Calculated properties

Within r2SCAN+rVV10, neutral H at an interstitial site in orthorhombic Cu₂MnGeS₄ (32 atoms/cell) is found to have a total spin magnetic moment of the cell of 19 μ_B and a max. atomic spin moment ms of 4.301 μ_B.

Within SevenNet-l3i5 (machine-learned potential), a neutral Fe-site vacancy (site 2 of 4) in Hf₃Fe₈Ga (space group Cm) (36-atom supercell, referenced to the pure elements) is found to have a formation enthalpy of 1.9 eV.

W₇Ag (space group Cmmm) was studied in LDA, where its N(E) within ~0.2 eV of EF equals 0.501 states/eV per atom.

FrCdP(100) surface (space group P4/nmm) (15.7 Å thick film) was studied in PET-MAD-S 1.6+D3(BJ) (machine-learned potential), where its surface energy per unit area equals 0.5 J m⁻².

The (10-10) surface of Pt3Cu (space group R-3m) (3.9 Å film) was studied in N12, where its N(E) within ~0.2 eV of EF equals 1.332 states/eV per atom.

A (001) film of Nb (about 14 Å thick) was studied in PBEsol, where its workfunction equals 4.6 eV.

Within r2SCAN, a substitutional Y impurity at the Ba site in BaSr₂SnN (space group P2/m) (on 1 of 6 sublattice sites) (remark: doubtful: it includes the strain energy of another functional's geometry) is found to have a substitution energy E_sub of -1.8 eV.

Within HSE06+D3, SnPtS2Se2 (space group C2/m) is found to have a lattice parameter a of 24.02 Å, a cell parameter along the b axis of 3.670 Å, a c of 6.335 Å, a crystallographic density Dx of 6.602 g/cm3, an average nearest-neighbor distance of 2.449 Å and a ∠(a, c) of the conventional cell of 105.1 °.

Within HSE06, Ti₄Rh₅Al(101) surface (space group P4/mmm) (8.6 Å thick film) (remark: doubtful: it includes the strain energy of another functional's geometry) is found to have a surface energy per unit area of 2.3 J m⁻².

Within PBEsol, MnCu₂Ga(110) surface (space group Fm3̄m) (4.1 Å thick film) is found to have a workfunction of 4.5 eV.

Bi₄SeTe₅(010) surface (space group C2/m) (6.5 Å thick film) was studied in HSE06 (remark: doubtful), where its workfunction equals 4.2 eV.

ZrPt₄Hg₃Au (space group Fmm2) was studied in WC (remark: doubtful: it includes the strain energy of another functional's geometry), where its formation enthalpy equals -0.3 eV/atom.

Mg₄AuZn₃(101̄0) surface (space group R3̄m) (6.6 Å thick film) was studied in r2SCAN+SOC, where its workfunction equals 4.0 eV.

Pd₈InSn₂ (space group Immm) was studied in HSE06, where its calculated band gap equals 0.0 eV.

In₈GaSn₆(0001) surface (space group R3̄) (12.7 Å thick film) was studied in HISS, where its calculated band gap equals 0.0 eV.

Within HSE06, Ca₂AgAuAs₂(112̄0) surface (space group P6̄m2) (8.8 Å thick film) (remark: doubtful: it includes the strain energy of another functional's geometry) is found to have a surface energy per unit area of 0.8 J m⁻².

SrMg₂Ir₂ (space group I4/mmm) was studied in r2SCAN, where its V/N equals 21 Å³/atom.

A substitutional S impurity at the Cl site (2-fold site) in TaOCl₂Br (space group C2/m) (on 1 of 12 sublattice sites) was studied in optPBE-vdW, where its total spin magnetic moment of the cell equals 1.002 μ_B and its max. atomic spin moment ms equals 0.513 μ_B.

Ta3VCr2Co2 (space group I4mm) was studied in PET-OMat-S (machine-learned potential), where its compression modulus equals 207 GPa.

The (10-10) surface of K2MnGeF6 (space group R-3) (3.5 Å film) was studied in HSE12, where its VBM depth below vacuum equals 6.5 eV.

Within PBEsol, a neutral Nb-site vacancy in a sheet of PtNb₂S₆ (27 atoms/cell) (remark: doubtful: the average over energy may be far from the value at the Fermi level itself, and can even change the other way) is found to have a N(E) within ~0.4 eV of EF of 0.178 states/eV per atom.

Within EAM (force field), FeCoPt₂(010) surface (space group Cm) (4.0 Å thick film) is found to have a surface energy per unit area of 2.9 J m⁻².

Within PBEsol, the (10-11) surface of ScFe6Ge6 (space group P6/mmm) (7.5 Å film) (remark: not the ground state) is found to have a N(E) within ~0.2 eV of EF of 0.873 states/eV per atom, a spin polarization near the Fermi level of -23.58 % and a max. atomic spin moment ms of 1.895 μ_B.

The (001) surface of BaCu2HfSe4 (space group I222) (12.7 Å film) was studied in TM, where its electron affinity equals 3.4 eV.

Within PBEsol, Sc₂Pd₂Sn (space group P4/mbm) is found to have an elastic tensor component C33 of 137.9 GPa, an elastic tensor component C44 of 45.33 GPa, a Poisson's ratio (Voigt–Reuss–Hill average) of 0.348, a polycrystalline longitudinal sound velocity of 4.678 km s⁻¹, a shear sound speed (polycrystalline) of 2.261 km s⁻¹ and a Debye temperature derived from elastic moduli of 286.2 K.

HfZrTi2C2N2 (space group C2/m) was studied in PBEsol, where its compression modulus equals 262 GPa.

A substitutional La impurity at the Ba site in Ba₂AuSb (space group P4/mmm) (on 1 of 16 sublattice sites) was studied in PBEsol, where its substitution energy E_sub equals -0.2 eV.

A neutral In-on-Sb antisite defect (site 4 of 5) in In₅AlAsSb₅ (space group Cm) (36-atom supercell, referenced to the pure elements) was studied in MACE-MPA-0 (machine-learned potential), where its formation enthalpy equals 1.0 eV.

Ba₂SnTe₃ (space group P3̄m1) was studied in MACE-MPA-0 (machine-learned potential) (remark: without LO-TO splitting), where its ω_max(Γ) equals 130 cm-1.

Within PBEsol, Cu substituting for Zn in Cd4ZnO5 (space group R3m) (1 in 4) is found to have a substitution energy E_sub of 2.5 eV.

Within r2SCAN+SOC, CsCl-type LaAg (space group Pm-3m) is found to have a N(E) within ~0.4 eV of EF of 0.980 states/eV per atom.

Within AM05, In₄Al₄N₂As₅P (space group Cm) (remark: doubtful: it includes the strain energy of another functional's geometry) is found to have a formation enthalpy of -0.3 eV/atom.